Computed values

crystal  space group  method  resistivity times mean free path [10⁻¹⁶ Ω m²]  resistivity times mean free path, along the best axis [10⁻¹⁶ Ω m²]  resistivity times mean free path, along the worst axis [10⁻¹⁶ Ω m²]  spin polarisation of the current, negative for the minority spin [%]
FeB-type manganese monoboride  -  r2SCAN  24.5  23.7  26.3  -26
HfTa5C6  C2/m  r2SCAN  9.3  8.8  10.2  0.00